hydroxylated monoclinic ZrO2(-111), with 4.5 bridging OH per nm², reaction C6H11O* + H2 → C6H12O + H* at a full inhibitor layer of 3-hexyne (bound by hexyne + H* → C6H11*; 3.0 per nm²), 1.33 nm² cell | r2SCAN+rVV10 | zero-point energy of the transition state less that of the separated reactants: 0.14 eV
borophosphosilicate glass with three B and two P to 14 Si (modelled as Si28B6P4O75), reaction B-O + HCl → B-Cl + H-O of one molecule with one B-O bond, at one 1.37 Å bond picked for a low transition state, with the attacked B bonded to 3 O, and the leaving O to 1 B and 1 Si at an angle of 127° to the bond | r2SCAN+rVV10 (remark: the glass is a bond-switching model; the attacked bond doesn't fully break) | ZPE correction to the barrier measured from the separated reactants (free gas and empty glass): 0.01 eV | ZPE-corrected minus uncorrected reaction energy (both measured from the free gas and the empty glass): 0.13 eV
amorphous Si2N2O, reaction Si-N + NH3 → Si-NH2 + H-N of one molecule with one Si-N bond, at one 1.87 Å bond picked for a low product, with the attacked Si bonded to 1 O and 3 N, and the leaving N to 3 Si at angles of 89° and 153° to the bond | r2SCAN+rVV10 (remark: a learned potential made the glass; the highest of 2 saddles) | ZPE correction to the barrier measured from the separated reactants (free gas and empty glass): 0.05 eV
β-Si3N4(0001) with 6.0 NH2 and 6.0 NH per nm², reaction Hf-N-H* + TaCl5 → Hf-N-TaCl4* + HCl (next cycle's ligand exchange; following N-H* + HfCl4 → N-HfCl3* + HCl and then N-HfCl3* + NH3 → N-HfCl2(NH2)* + HCl and then N-HfCl2(NH2)* + NH3 → N-HfCl(NH2)2* + HCl and then N-HfCl(NH2)2* + NH3 → N-Hf(NH2)3* + HCl; the grafted Hf is bonded to one N and two NH2 of the surface), 1.50 nm² cell | r2SCAN+rVV10 | zero-point vibrational contribution to the energy of the activated complex, relative to the separated reactants: -0.07 eV | zero-point energy correction to the reaction energy from the separated reactants to the separated products: -0.16 eV